Relaxed structures from a DFT study of Mg on Hf's site next to a vacancy of O in HfO2 (Pca21); on the O site with 3 Hf at a mean 2.10 Å

They can include metastable forms, forms that only their symmetry keeps from distorting, and reference structures, such as a clean host or a free molecule. Many lattices were held, and may come from another functional. Learned potentials proposed many of the starting structures, and made any amorphous part.

A supercell with the defect (47 Hf, 1 Mg and 95 O atoms, charge -1, net moment 1 μB), relaxed in HSE06:
143
Lattice="-5.2461 -10.0602 5.0588 -5.2461 5.0301 -10.1176 5.2461 -5.0301 -10.1176" pbc="T T T"
Hf -0.175 -1.169 -17.707
O -1.398 -4.837 -16.432
O -1.404 0.183 -16.446
O -0.7 -2.172 -15.892
Hf -2.45 -6.198 -15.167
Hf 0.177 -3.857 -15.173
Hf -2.449 -1.177 -15.168
O -3.831 -5.213 -13.913
O -1.201 -4.846 -13.902
O -3.834 -0.188 -13.911
O -1.212 0.19 -13.912
O -4.53 -7.88 -13.38
O -1.907 -7.2 -13.36
O -1.909 -2.179 -13.366
O 0.726 -2.872 -13.348
O -4.532 -2.847 -13.348
Hf -2.806 -8.892 -12.659
Hf 2.473 -3.891 -12.718
Hf -5.449 -6.203 -12.638
Hf -0.179 -6.2 -12.625
Hf -2.81 -3.854 -12.641
Hf -0.149 -1.167 -12.641
Hf -2.799 1.165 -12.638
O -4.028 -10.25 -11.397
O -1.405 -9.859 -11.392
O -4.042 -5.213 -11.373
O 1.199 -5.1 -11.389
O -1.437 -4.858 -11.367
O 3.797 -4.852 -11.396
O -4.044 -0.183 -11.382
O -1.434 0.159 -11.386
O -3.324 -7.898 -10.851
O -5.933 -7.188 -10.785
O -0.697 -7.186 -10.816
O -3.313 -2.86 -10.828
O -5.944 -2.162 -10.82
O -0.638 -2.183 -10.829
O -3.338 2.173 -10.833
Hf -2.444 -11.227 -10.129
Hf -5.067 -8.888 -10.105
Hf 0.169 -8.895 -10.101
Hf -2.472 -6.229 -10.096
Hf 2.79 -6.193 -10.102
Hf -5.078 -3.863 -10.109
Hf 0.097 -3.893 -10.065
Hf -2.447 -1.174 -10.109
Hf -5.078 1.173 -10.112
O -3.835 -10.259 -8.876
O -1.22 -9.896 -8.87
O 1.389 -5.234 -8.857
O 4.026 -4.843 -8.864
O -3.832 -0.192 -8.859
O -1.224 0.192 -8.864
O -3.837 -5.211 -8.847
O -1.231 -4.861 -8.831
O -6.456 -4.843 -8.839
O -6.454 0.185 -8.846
O -1.929 -12.245 -8.34
O -4.53 -7.882 -8.32
O 0.705 -7.896 -8.296
O -7.172 -7.201 -8.289
O -1.916 -7.215 -8.291
O 3.33 -7.206 -8.313
O -4.536 -2.852 -8.302
O 0.714 -2.866 -8.332
O -7.164 -2.169 -8.3
O -1.897 -2.183 -8.321
O -4.541 2.167 -8.303
Hf 2.444 -8.895 -7.576
Hf -5.423 -6.221 -7.574
Hf -0.179 -6.226 -7.556
Hf -8.057 -3.852 -7.579
Hf -2.805 -3.853 -7.575
Hf 2.453 -3.836 -7.585
Hf -5.422 -1.174 -7.582
Hf -0.136 -1.15 -7.619
Hf -2.792 1.173 -7.588
Hf -0.231 -11.241 -7.528
Hf -2.787 -8.929 -7.544
O -4.081 -10.189 -6.381
O 1.237 -10.273 -6.319
O -1.334 -9.795 -6.343
O -9.303 -5.202 -6.326
O -4.044 -5.208 -6.321
O 1.211 -5.217 -6.319
O -6.669 -4.841 -6.318
O -1.417 -4.836 -6.317
O -4.025 -0.189 -6.332
O -1.393 0.19 -6.34
O -0.791 -12.282 -5.819
O -3.322 -7.872 -5.772
O 1.917 -7.891 -5.779
O -5.959 -7.211 -5.776
O -8.584 -2.853 -5.772
O -3.332 -2.855 -5.778
O 1.92 -2.867 -5.758
O -5.955 -2.172 -5.781
O -0.695 -2.173 -5.79
O -3.325 2.16 -5.774
O -0.69 -7.169 -5.736
Hf 0.144 -13.878 -5.061
Hf -5.043 -8.914 -5.057
Hf 0.152 -8.91 -5.058
Hf -7.699 -6.205 -5.055
Hf -5.08 -3.854 -5.051
Hf 0.175 -3.857 -5.054
Hf -2.426 -1.182 -5.08
Hf -2.448 -6.202 -5.04
Mg -2.34 -11.152 -4.911
O -3.861 -10.236 -3.797
O -9.089 -5.226 -3.799
O -3.838 -5.202 -3.794
O -6.462 -4.843 -3.799
O -1.213 -4.832 -3.786
O -3.828 -0.21 -3.811
O -1.205 0.183 -3.809
O -1.188 -9.828 -3.746
O -1.916 -2.168 -3.26
O -4.531 -7.873 -3.249
O -7.169 -7.192 -3.243
O -1.926 -7.186 -3.231
O -4.546 -2.851 -3.246
O 0.702 -2.86 -3.239
O -1.893 -12.24 -3.134
Hf -2.793 -8.918 -2.556
Hf -5.415 -6.205 -2.53
Hf -0.182 -6.21 -2.521
Hf -2.801 -3.848 -2.524
Hf -0.172 -1.179 -2.521
O -4.022 -10.249 -1.263
O -4.035 -5.206 -1.265
O -1.421 -4.833 -1.255
O -1.414 -9.863 -1.239
O -3.326 -7.887 -0.715
O -5.95 -7.201 -0.736
O -3.349 -2.822 -0.739
O -0.712 -2.17 -0.718
Hf -2.441 -11.237 0.009
Hf -5.052 -8.871 0
Hf -2.456 -6.206 0.01
O -3.836 -10.248 1.266
O -3.829 -5.202 1.258
O -4.541 -7.882 1.809
